DFT results

[r2SCAN with HSE06 band edges] Bi2TeO6 in #14, Te on the Bi site (remark: further charges may be stable): (1+/1-) thermodynamic transition level above the valence band edge = 3.51 eV, (1+/1-) thermodynamic transition level below the conduction band edge = 1.40 eV
[r2SCAN+rVV10 with HSE06 band edges] α-HfMo2O8, interstitial Mo: (3+/2+) thermodynamic transition level above the valence band edge = 3.76 eV, (3+/2+) thermodynamic transition level below the conduction band edge = 0.90 eV
[r²SCAN] AlAs, Ru migration by the interstitial mechanism, zinc-blende, charge 0, unpaired electrons: 2: E_mig for diffusion in three dimensions = 1.48 eV
[r2SCAN+rVV10 with HSE06 band edges] Tb2SiCl2 in #164, P-on-Si substitution, in the growth that favours it most (remark: Its formation energy is below zero at every Fermi level, so either the crystal takes up this defect in bulk, or a competing phase that would limit it isn't listed): formation energy (charge +1, Fermi level at VBM) = -0.37 eV, formation energy (charge 0, Fermi level at VBM) = -0.18 eV
[r²SCAN] CaHgPb in P63/mmc, (10-10) surface, ending in half a plane of Ca over HgPb: direction-averaged surface stress (tensile positive) = 0.2 N/m
[r2SCAN+U] Y2Co(SO4)2(TeO3)2 in #2, (010)-oriented surface, top layer O, then O and OTe: Co magnetic moment (topmost sites, within atomic spheres) = 2.61 μ_B
[r²SCAN] Fe7Al in I4/mmm, dilute Si solute (remark: it replaces Al): ΔH_sol at saturation = 0.06 eV, volume change = -2.5 Å³ per solute atom, impurity moment μ_imp = -0.1 μ_B
[HSE] sodium mercury oxide Na2HgO2 in #139, interstitial Na (remark: further charges may be stable): (1+/0) thermodynamic transition level above the valence band edge = 2.73 eV, (1+/0) thermodynamic transition level below the conduction band edge = 0.23 eV
[r²SCAN] vanadium boride VB3 in #166, (10-11)-oriented surface, top layer B, then B and B: surface formation energy = 3.3 J/m²
[r2SCAN+rVV10 with HSE06 band edges] potassium silver arsenide K3Ag3As2 in #166, Ge-on-As substitution: 0–0 transition energy for electron capture starting from charge state 0 = 0.86 eV, Franck–Condon relaxation energy on electron trapping by the 0 charge state = 0.20 eV, mean phonon energy of the q → q − 1 electron-capture transition with q = 0 = 15 meV, Huang–Rhys factor (lower bound) for electron capture in the 0 charge state = 12.8, classical barrier for electron capture by multiphonon emission at a center of charge 0 = 0.56 eV, emission peak energy for radiative electron capture in charge state 0 = 0.66 eV
[r2SCAN+rVV10 with HSE06 band edges] rubidium antimonide RbSb2 in #12, N-on-Sb substitution, site 4i at 0.1 0 0.61 (remark: further charges may be stable): (0/2-) thermodynamic transition level above the valence band edge = 0.85 eV, (0/2-) thermodynamic transition level below the conduction band edge = 0.03 eV
[r2SCAN with HSE06 band edges] Ca3SiO in #74, O on the Si site (remark: further charges may be stable): number of singly occupied orbitals in the +1 charge state = 1, number of singly occupied orbitals in the 0 charge state = 0.00
[HSE] defect chalcopyrite CdGa2Te4, (001)-oriented surface, top layer a half-occupied layer of Ga, then 2 Te, from the bulk band edges: E_vac − E_VBM = 5.5 eV
[HSE] Hf7ZrO16 in P-1, Nb on Zr's site: (1+/0) thermodynamic transition level above the valence band edge = 3.50 eV, (1+/0) thermodynamic transition level below the conduction band edge = 2.08 eV, (0/1-) thermodynamic transition level above the valence band edge = 4.28 eV, (0/1-) thermodynamic transition level below the conduction band edge = 1.31 eV
[r2SCAN with HSE06 band edges] ZnTaO3F in P-1, S on F's site (remark: further charges may be stable): number of singly occupied orbitals in the +3 charge state = 0.00, number of singly occupied orbitals in the 0 charge state = 1, number of singly occupied orbitals in the -1 charge state = 0.00
[r²SCAN] Zr3ON in R-3, (0001) surface, ending in O over 3 Zr: E_vac − EF = 4.2 eV
[r²SCAN] LiSCN in Pnma, (100) surface, ending in S over C: surface formation energy = 0.1 J/m²
[r2SCAN+rVV10 with HSE06 band edges] tungsten molybdenum selenide W7MoSe16 in #187, Re-on-W substitution, site 3k at 0.83 0.17 0.5: number of singly occupied orbitals in the +1 charge state = 0.00, number of singly occupied orbitals in the 0 charge state = 1, number of singly occupied orbitals in the -1 charge state = 0.00
[r²SCAN] cobalt tin sulfide Co4SnS8 in #216, (110)-oriented surface, top layer a half-occupied layer of S, then Co, a half-occupied layer of S and Co2SnS4, from the bulk band edges: E_vac − E_VBM = 6.0 eV
[HSE] NiTa2F12 in P-1: computed Eg (monolayer) = 6.39 eV
[r²SCAN] intermetallic Fe3Co in #71, (001)-oriented surface, top layer 2 Fe, then FeCo: E_vac − EF = 4.9 eV
[r²SCAN] gallium aluminum nitride GaAlN2 in #156, (10-11)-oriented surface, top layer Ga, then N and, on the other side, top layer Al, then N: surface energy γ̄ (mean of top and bottom surfaces) = 3.32 J/m², tensile surface stress averaged over both faces and all in-plane directions = -0.1 N/m
[HSE] SmSI in #166, (0001)-oriented surface, top layer I, then Sm, from the bulk band edges (remark: 4f levels left out): electron affinity χ = 3.4 eV
[r2SCAN+rVV10 with HSE06 band edges] CuAu-ordered InAlAs2, Al vacancy defect (remark: further charges may be stable): (2-/3-) thermodynamic transition level above the valence band edge = 1.03 eV, (2-/3-) thermodynamic transition level below the conduction band edge = 0.49 eV